Compound; Symmetry; Case; experimental value; Theory; Remark; Result
CaScSe2; P4/nmm; neutral Sc-on-Se antisite (next to 1 Ca and 5 Sc), 32-atom cell, from the pure elements; -; DFT-PBEsol; -; defect formation energy 6.4 eV
Zn₂MgRb₂Se₄; C2/m; copper replacing magnesium, on 1 of 4 sublattice sites; -; PBEsol+D3; doubtful: it includes the strain energy of another functional's geometry; substitution energy 3.3 eV
CdI2-type silicon(IV) sulfide; -; two-dimensional structure, number of layers: 3; -; r2SCAN+rVV10; -; directionally averaged hole effective mass (harmonic mean) 0.339 m_e
In₃Ti₃Sc; P6₃/m; (0001) surface plane, 7.0 Å thick film; -; DFT-PBEsol; -; calculated energy band gap 0.0 eV
RhVSb; F-43m; (110) surface plane, 6.4 Å thick film; -; hybrid DFT (HSE06); -; magnetic moment 0.4 Bohr magnetons per atom
inverse Heusler AlCoMn₂; -; -; saturation moment per atom 0.487 μB (inverse Heusler, arc-melted); hybrid DFT (HSE06); doubtful; magnetic moment 0.5 Bohr magnetons per atom
NbCaO₄; P-1; -; -; hybrid DFT (HSE06); -; calculated energy band gap 4.7 eV
AgC2N3; Pnma; Mo substituting for Ag, 1 in 8; -; r2SCAN+rVV10; -; net spin magnetization integrated over the cell 5 μB
SrPdCuAsSb; P4/nmm; (100) surface, 4.5 Å film; -; DFT (r2SCAN); doubtful; mean density of states in a window of roughly ±0.2 eV centred on EF 0.422 states/eV per atom
C40 CrSi2; P6222; Cu substituting for Si, 1 in 18; -; DFT-PBEsol; doubtful: the moment doesn't fit the electron count, so bands are partly filled on this k-mesh; "net spin magnetization integrated over the cell 1.904 μB; largest local spin magnetic moment μ_spin 0.304 μB"
PtLi₃NaO₄; Cm; -; -; DFT-PBEsol; doubtful: a missing or small moment may come from starting with too little spin, or none; mean density of states in a window of roughly ±0.4 eV centred on EF 0.712 states/eV per atom
NiNb₃; Pm-3n; cobalt replacing nickel, on 1 of 8 sublattice sites; -; HISS; -; mean density of states in a window of roughly ±0.4 eV centred on EF 0.708 states/eV per atom
Pb₂RuCaO₆; P2₁/c; -; -; DFT (r2SCAN); -; mean atomic volume 14 Å^3/atom
α″-Fe₈N; -; (101) surface plane, 4.1 Å thick film; -; hybrid DFT (HSE06); doubtful: it includes the strain energy of another functional's geometry; surface energy σ 2.2 J/m²
ScGeO; -; (100) film, about 7 Å thick (on the ordered crystal's own axes), with Lu for the outermost Sc; -; HISS; -; mean density of states in a window of roughly ±0.2 eV centred on EF 0.303 states/eV per atom
ordered PtSSe₀.₂₅Te₀.₇₅; Cm; -; -; DFT-PBEsol; -; "a-axis length 10.24 Å; lattice parameter b 7.516 Å; cell parameter along the c axis 8.258 Å"
KHSeO₃ (potassium biselenite); P-1; (110) surface plane, 10.0 Å thick film; -; hybrid DFT (HSE06); -; "z_max − z_min of the slab's atomic positions 9.479 Å; separation of the closest pair of atoms 0.990 Å"
MnP-type zirconium monotelluride; -; -; -; DFT (r2SCAN); -; incompressibility 91 GPa
SnZnPSb; Cc; (010) surface plane, 4.2 Å thick film; -; vdW-DF-C09; -; E_vac − E_CBM 4.2 eV
LaYPS; R3m; -; -; hybrid DFT (HSE06); -; mean density of states in a window of roughly ±0.4 eV centred on EF 0.271 states/eV per atom
Ga₅InAs₄Sb₂; Pmm2; germanium replacing gallium (site 3 of 5), on 1 of 10 sublattice sites; -; SevenNet-0 (machine-learned potential); -; substitution energy 0.7 eV
Ti2NAs; P63/mmc; neutral Ti vacancy, 32-atom cell; -; r2SCAN+SOC; -; mean density of states in a window of roughly ±0.4 eV centred on EF 0.436 states/eV per atom
perovskite lanthanum indium oxide; -; arsenic replacing oxygen (3-fold site), on 1 of 24 sublattice sites; -; BLYP; -; "net spin magnetization integrated over the cell 1 μB; largest local spin magnetic moment μ_spin 0.504 μB"
HoAu2In; Fm-3m; -; -; DFT (r2SCAN); doubtful: the cell isn't fully relaxed; calculated energy band gap 0.0 eV